Calculated properties

PbEu2S3 (P-3m1)
functional: r2SCAN+rVV10
theoretical band gap including spin-orbit coupling: 0.00 eV